DFT results

Crystal & Space group & Case & Theory & Remark & Result \\
\hline
rhombohedral ordered CdSe$_{0.5}$Te$_{0.5}$ & R3m, No. 160 & $\mathrm{Bi_{Cd}}$ (next to 1 Se and 3 Te), 1 out of 14 & PBEsol & doubtful & total spin moment m$_{s}$ of the cell 0.499 μB; largest single-site spin moment (m$_{max}$) 0.090 μB \\
rhombohedral ordered Al$_{0.5}$In$_{0.5}$GaS$_{3}$ & R3, No. 146 & $\mathrm{Ge_{Ga}}$ (site 1 of 2), 1 out of 6 & r²SCAN & doubtful: the moment doesn't fit the electron count, so bands are partly filled on this k-mesh & total spin moment m$_{s}$ of the cell 0.876 μB; largest single-site spin moment (m$_{max}$) 0.181 μB \\
WSe$_{2}$ & - & $\mathrm{Nb_{W}}$ in a sheet, 25% Nb-doped & LDA & doubtful & total spin moment m$_{s}$ of the cell 0.319 μB; largest single-site spin moment (m$_{max}$) 0.052 μB \\
GaAlAs2 & P3m1 & neutral As-on-Ga antisite (site 1 of 3), 48-atom cell & AM05 & doubtful & total spin moment m$_{s}$ of the cell 0.178 μB; largest single-site spin moment (m$_{max}$) 0.023 μB \\
β-Si$_{3}$N$_{4}$ & - & neutral $\mathrm{N_{i}}$, 28 atoms/cell & LDA & - & total spin moment m$_{s}$ of the cell 1 μB; largest single-site spin moment (m$_{max}$) 0.458 μB \\
trigonal GaBN$_{2}$ & P3m1, No. 156 & neutral $\mathrm{V_{B}}$, 36 atoms/cell & PBEsol & doubtful: the moment doesn't fit the electron count, so bands are partly filled on this k-mesh & total spin moment m$_{s}$ of the cell 1.734 μB; largest single-site spin moment (m$_{max}$) 0.287 μB \\
monoclinic ordered Ta$_{0.75}$Nb$_{0.25}$NO & Cm, No. 8 & $\mathrm{C_{N}}$ (next to 1 Nb and 1 Ta), 25% C-doped & LDA & - & total spin moment m$_{s}$ of the cell 0.913 μB; largest single-site spin moment (m$_{max}$) 0.235 μB \\
rhombohedral ordered In$_{0.5}$Al$_{0.5}$Sb$_{0.25}$As$_{0.75}$ & R3m, No. 160 & $\mathrm{Hg_{Al}}$ (next to 1 As and 3 Sb), 1 out of 8 & PBEsol & doubtful: the moment doesn't fit the electron count, so bands are partly filled on this k-mesh & total spin moment m$_{s}$ of the cell 0.632 μB; largest single-site spin moment (m$_{max}$) 0.069 μB \\
rock salt NaCl & - & neutral $\mathrm{V_{Na}}$, 32 atoms/cell & vdW-DF & - & total spin moment m$_{s}$ of the cell 0.948 μB; largest single-site spin moment (m$_{max}$) 0.096 μB \\
CuPt-ordered InAs$_{0.5}$Sb$_{0.5}$ & - & neutral $\mathrm{As_{In}}$ (next to 1 As and 3 Sb), 28 atoms/cell & HSE06 & - & total spin moment m$_{s}$ of the cell 0.000 μB; largest single-site spin moment (m$_{max}$) 0.000 μB \\
monoclinic Rb$_{2}$GeSe$_{3}$ & C2/m, No. 12 & $\mathrm{I_{Se}}$ (site 1 of 3), 16.7% I-doped & PBEsol & doubtful & total spin moment m$_{s}$ of the cell 0.500 μB; largest single-site spin moment (m$_{max}$) 0.068 μB \\
In2Ga2SSe3 & P3m1 & As substituting for Se (site 3 of 3), 8.33% As & LDA & doubtful & total spin moment m$_{s}$ of the cell 0.000 μB; largest single-site spin moment (m$_{max}$) 0.000 μB \\
triclinic ordered ZnIn$_{0.5}$Al$_{1.5}$O$_{4}$ & P1, No. 1 & $\mathrm{N_{O}}$ (site 1 of 8), 1 out of 16 & PBE & - & total spin moment m$_{s}$ of the cell 1 μB; largest single-site spin moment (m$_{max}$) 0.698 μB \\
orthorhombic ordered AlP$_{0.75}$As$_{0.25}$ & Amm2, No. 38 & neutral $\mathrm{V_{P}}$ (site 1 of 2), 32 atoms/cell & PBEsol & doubtful & total spin moment m$_{s}$ of the cell 0.324 μB; largest single-site spin moment (m$_{max}$) 0.029 μB \\
orthorhombic Mg$_{4}$H$_{7}$F & Amm2, No. 38 & $\mathrm{Ag_{Mg}}$ (site 1 of 3), 1 out of 8 & PBEsol & - & total spin moment m$_{s}$ of the cell 1 μB; largest single-site spin moment (m$_{max}$) 0.256 μB \\
tetragonal ordered Hf$_{0.25}$Zr$_{0.25}$Ti$_{0.5}$O$_{2}$ & I$\bar{4}$, No. 82 & neutral $\mathrm{V_{Ti}}$ (site 1 of 2), 24 atoms/cell & PBEsol & - & total spin moment m$_{s}$ of the cell 4 μB; largest single-site spin moment (m$_{max}$) 0.652 μB \\
hexagonal GaN & - & $\mathrm{Zn_{Ga}}$, 25% Zn-doped & PBE & doubtful & total spin moment m$_{s}$ of the cell 0.222 μB; largest single-site spin moment (m$_{max}$) 0.112 μB \\
Li2HfWO6 & R3 & neutral Hf vacancy, 40-atom cell & PBE & - & total spin moment m$_{s}$ of the cell 4 μB; largest single-site spin moment (m$_{max}$) 0.684 μB \\
orthorhombic Nb$_{2}$OC & Imm2, No. 44 & neutral $\mathrm{V_{Nb}}$ (next to 4 C and 2 O), 36 atoms/cell & PBEsol & doubtful: the moment doesn't fit the electron count, so bands are partly filled on this k-mesh & total spin moment m$_{s}$ of the cell 0.661 μB; largest single-site spin moment (m$_{max}$) 0.037 μB \\
orthorhombic ordered Hf$_{0.75}$Zr$_{0.25}$O$_{2}$ & Pmm2, No. 25 & $\mathrm{Y_{Hf}}$ (site 2 of 2), 1 out of 6 & revPBE & doubtful & total spin moment m$_{s}$ of the cell 0.313 μB; largest single-site spin moment (m$_{max}$) 0.032 μB \\
trigonal Li$_{2}$HfF$_{6}$ & P$\bar{3}$1m, No. 162 & neutral $\mathrm{V_{Li}}$, 27 atoms/cell & LDA & - & total spin moment m$_{s}$ of the cell 1 μB; largest single-site spin moment (m$_{max}$) 0.090 μB \\
trigonal Sc$_{2}$InAl$_{3}$N$_{6}$ & P31m, No. 157 & $\mathrm{Ge_{N}}$ (next to 3 Al and 1 In), 1 out of 18 & PBE & - & total spin moment m$_{s}$ of the cell 1 μB; largest single-site spin moment (m$_{max}$) 0.183 μB \\
CaMn2O4 & C2/c & neutral Mn vacancy (site 1 of 2), 28-atom cell & PBE & - & total spin moment m$_{s}$ of the cell 4.998 μB; largest single-site spin moment (m$_{max}$) 3.503 μB \\
tetragonal WS$_{3}$ & P4/ncc, No. 130 & neutral $\mathrm{S_{W}}$, 32 atoms/cell & r²SCAN & doubtful & total spin moment m$_{s}$ of the cell 0.222 μB; largest single-site spin moment (m$_{max}$) 0.103 μB \\
orthorhombic LiC & Immm, No. 71 & $\mathrm{B_{C}}$, 1 out of 16 & PBEsol & - & total spin moment m$_{s}$ of the cell 1 μB; largest single-site spin moment (m$_{max}$) 0.340 μB \\
rhombohedral LaBiGa$_{2}$O$_{6}$ & R3, No. 146 & neutral $\mathrm{V_{Ga}}$ (site 2 of 2), 30 atoms/cell & PBEsol & doubtful & total spin moment m$_{s}$ of the cell 0.250 μB; largest single-site spin moment (m$_{max}$) 0.060 μB \\
monoclinic ordered Ge$_{1.5}$Si$_{1.5}$N$_{4}$ & C2, No. 5 & neutral $\mathrm{V_{Ge}}$ (site 1 of 2), 28 atoms/cell & AM05 & - & total spin moment m$_{s}$ of the cell 4 μB; largest single-site spin moment (m$_{max}$) 0.439 μB \\
GaAl2N3 & Cm & neutral N vacancy (site 4 of 6), 24-atom cell & PBEsol & doubtful & total spin moment m$_{s}$ of the cell 0.292 μB; largest single-site spin moment (m$_{max}$) 0.023 μB \\
tetragonal MgCr$_{2}$O$_{4}$ & I4$_{1}$/amd, No. 141 & neutral $\mathrm{V_{Mg}}$, 28 atoms/cell & r²SCAN & - & total spin moment m$_{s}$ of the cell 0.001 μB; largest single-site spin moment (m$_{max}$) 2.782 μB \\
monoclinic Sc$_{4}$In$_{3}$N$_{7}$ & C2/m, No. 12 & neutral $\mathrm{V_{Sc}}$ (site 1 of 2), 42 atoms/cell & PBE & doubtful & total spin moment m$_{s}$ of the cell 1.003 μB \\
wurtzite AlN & P63mc & Cd substituting for Al, 1 in 18 & LDA & - & total spin moment m$_{s}$ of the cell 0.969 μB; largest single-site spin moment (m$_{max}$) 0.061 μB \\
orthorhombic ordered Ba$_{0.5}$Sr$_{0.5}$HfO$_{3}$ & Cmmm, No. 65 & neutral $\mathrm{V_{Hf}}$, 30 atoms/cell & r²SCAN & - & total spin moment m$_{s}$ of the cell 4 μB; largest single-site spin moment (m$_{max}$) 0.661 μB \\